1. H-phase Ti$_{2}$AlN, (11$\bar{2}$0) slab, t$_{film}$ = 7.5 Å: DFT-LDA density of states within about 0.2 eV of the Fermi energy 0.656 states/eV per atom
2. YScInN$_{3}$ (P3m1, trigonal), neutral V$_\text{Y}$, 24-atom supercell, referenced to the pure elements: DFT (PBEsol) defect formation enthalpy ΔH$_{f}$ 8.6 eV
3. 4H-elemental silver, (0001) slab, t$_{film}$ = 7.3 Å: DFT-LDA (remark: doubtful: it includes the strain energy of another functional's geometry) surface energy σ 1.1 J/m^2 [lab value: Ag (Fm-3m): mean surface energy 1.13 J/m² (solid-vapor interface)]
4. MgZnSi2O6 (R3): DFT (r2SCAN) (remark: doubtful) m$_{h}$* (harmonic average over directions) 2.133 m₀